Computed values

crystal & system & functional & remark & quadrupole coupling C_Q of ¹⁷O [MHz] & field-gradient asymmetry η \\
\hline
a-InGaZnO₄ (cooling rate 270 K/ps) & O atom (bonded to 2 Ga and 1 Zn at 1.89 to 2.02 Å), undefected host, quenched structure no. 8 & r²SCAN & such values missed their lab check; a learned potential made the glass & 4.88 & 0.40 \\